Computed values

- La2MnCo3As4 in P-4m2, Ge substituting for As (site 2 of 3), 1 in 16: DFT-PBEsol (remark: not the ground state) substitution energy 0.4 eV
- La2Pd4Al3Si (lanthanum palladium aluminum silicide) in No. 115, Pt incorporated on the Pd sublattice (PtPd) (site 2 of 3), 1 of 16 replaced: DFT-r2SCAN substitution energy -0.7 eV
- Cu4In3GaO8 in P2/m, N substituting for O (site 3 of 4), 1 in 16: SevenNet-l3i5 (machine-learned potential) substitution energy 3.5 eV
- CdAs2 in I4122, Au substituting for As, 1 in 16: PET-OMat-S (machine-learned potential) substitution energy 0.9 eV
- alpha-Pt2Si, In incorporated on the Pt sublattice (InPt), 1 of 16 replaced: DFT-HSE06 substitution energy 2.9 eV
- Bi2O2Te in I4/mmm, Mn substituting for Bi, 1 in 10: r2SCAN+rVV10 (remark: doubtful: it includes the strain energy of another functional's geometry) substitution energy -0.8 eV
- Mg2SnGeN4 in Pmn21, Pb substituting for Sn, 1 in 4: DFT (LDA) (remark: doubtful: it includes the strain energy of another functional's geometry) substitution energy 1.9 eV
- Ag2CdSiSe3Te in Cm, Cu substituting for Cd, 1 in 4: r2SCAN+SOC (remark: doubtful: it includes the strain energy of another functional's geometry) substitution energy 1.3 eV
- In8N3As5 in No. 25, Se incorporated on the As sublattice (SeAs) (site 1 of 3), 1 of 10 replaced: DFT (LDA) (remark: doubtful: it includes the strain energy of another functional's geometry) substitution energy -0.8 eV
- CoNi4Si10 (cobalt nickel silicide) in No. 12, Ge incorporated on the Si sublattice (GeSi) (site 1 of 5), 1 of 30 replaced: DFT-r2SCAN substitution energy 0.6 eV
- HfPt3Se5Te3 in No. 156, As incorporated on the Te sublattice (AsTe) (site 2 of 3), 1 of 9 replaced: HSE06+D3(BJ) (remark: doubtful: it includes the strain energy of another functional's geometry) substitution energy 0.6 eV
- Na3Ca2TaO6 (sodium calcium tantalum oxide) in No. 70, Cl incorporated on the O sublattice (ClO) (site 1 of 2), 1 of 12 replaced: DFT-PBEsol substitution energy 4.0 eV
- PtNi3CuAl3 intermetallic in No. 99, Ag incorporated on the Pt sublattice (AgPt), 1 of 4 replaced: OFR2 (remark: doubtful: it includes the strain energy of another functional's geometry) substitution energy 1.3 eV
- Hf2Ge (hafnium germanide) in No. 140, La incorporated on the Hf sublattice (LaHf), 1 of 16 replaced: PET-OMAD-S (machine-learned potential) substitution energy 1.6 eV
- D024 TiPt3 in P63/mmc, Au substituting for Pt (site 1 of 2), 1 in 24: PET-OMAD-S (machine-learned potential) substitution energy 0.9 eV
- YNbNi2Sn2 intermetallic in No. 160, Ba incorporated on the Y sublattice (BaY), 1 of 4 replaced: SevenNet-0 (machine-learned potential) substitution energy 1.9 eV
- Ba2Mg6Ga3 intermetallic in No. 157, Sn incorporated on the Ga sublattice (SnGa), 1 of 9 replaced: DFT-r2SCAN substitution energy -0.8 eV
- ordered ZrIn0.5Al0.5 in No. 123, Zn incorporated on the Al sublattice (ZnAl), 1 of 8 replaced: DFT-r2SCAN substitution energy 0.5 eV
- Sc4AsTe3 in I4/mmm, I substituting for Te (site 1 of 2), 1 in 12: vdW-DF3-opt2 substitution energy 0.8 eV
- gamma-Ti3O5, Si incorporated on the Ti sublattice (SiTi) (site 1 of 2), 1 of 12 replaced: DFT-PBEsol substitution energy 2.0 eV
- ordered MoSe1.5Te0.5 in No. 6, In incorporated on the Mo sublattice (InMo) (next to 2 Mo, 5 Se and 1 Te), 1 of 8 replaced: MS0 (remark: doubtful: it includes the strain energy of another functional's geometry) substitution energy 2.3 eV
- A15 Mo3Pt in No. 223, W incorporated on the Mo sublattice (WMo), 1 of 24 replaced: r2SCAN+SOC (remark: doubtful: it includes the strain energy of another functional's geometry) substitution energy 0.2 eV
- PbO2 (lead oxide) in No. 58, F incorporated on the O sublattice (FO), 1 of 16 replaced: DFT-r2SCAN (remark: doubtful: it includes the strain energy of another functional's geometry) substitution energy -2.2 eV
- PtNi2Al3 in P4/mmm, Ga substituting for Al (14-fold site), 1 in 12: PET-MAD-S 1.6 (machine-learned potential) substitution energy 0.6 eV